Calculated properties

We ran DFT-LDA on Ba2Sr2SbBr5 in Immm (remark: doubtful: it includes the strain energy of another functional's geometry) and found that its ΔH_mix relative to Sr4SbBr5 (C2/m) and Ba4SbBr5 (C2/m) is -25.45 meV per atom.